gaseous Mo(O)H, name: hydridooxomolybdenum | G0W0@ωB97X-D3(BJ)//ωB97X-D3(BJ) (remark: not checked against measurements) | binding energy of occupied level 1 (counted from the highest, with levels of like energy grouped): 8.0 eV | binding energy of occupied level 2 (counted from the highest, with levels of like energy grouped): 9.4 eV | binding energy of occupied level 3 (counted from the highest, with levels of like energy grouped): 9.9 eV | binding energy of occupied level 4 (counted from the highest, with levels of like energy grouped): 11.0 eV | binding energy of occupied level 5 (counted from the highest, with levels of like energy grouped): 11.4 eV | binding energy of occupied level 6 (counted from the highest, with levels of like energy grouped): 13.2 eV